Computed values

Compound; Space group; Functional; Cell volume per atom [Å³/atom]
GaTe4Ti2; #12; r2SCAN+rVV10; 27
Hf2IrZr; #123; r2SCAN; 20
La2CuZnO6; R-3; r2SCAN; 12
Ca2S4ScY; #10; r2SCAN; 21
In3Zn3Zr2; #47; r2SCAN; 19
Au5Ni; #12; r2SCAN; 16
AlGa2Rh5; #55; r2SCAN; 14
ZrPd6Au5; Cmmm; r2SCAN; 16